{"formula": "vanadium selenide V₂Se₅", "sg": "I4/mmm", "xc": "GGA-PBEsol", "DOS near E_F (about ±0.2 eV) [states/eV per atom]": 0.746, "C11 [GPa]": 68.61, "C12 [GPa]": 90.98, "C13 [GPa]": 36.37, "C33 [GPa]": 43.19, "C44 [GPa]": 7.89}
{"formula": "CsCl-type ZrRu", "xc": "GGA-PBE", "DOS near E_F (about ±0.2 eV) [states/eV per atom]": 0.305, "average Fermi velocity [10⁵ m/s]": 6.495, "intraband plasma frequency ω_p (isotropic average) [eV]": 4.954, "(ρλ)_avg over directions [10⁻¹⁶ Ω m²]": 15.74}
{"formula": "Ni3Zn3Sn2", "sg": "Pmm2", "case": "+1% uniaxial strain along [001]", "xc": "GGA-PBE", "DOS near E_F (about ±0.2 eV) [states/eV per atom]": 0.447, "elastic strain energy [meV per atom]": 0.063, "uniaxial stress (+ tensile, − compressive) [GPa]": 0.244}
{"formula": "rhenium molybdenum oxide ReMoO₆", "sg": "P4/mmm", "case": "at 7.5 GPa", "xc": "r2SCAN meta-GGA", "DOS near E_F (about ±0.2 eV) [states/eV per atom]": 0.153}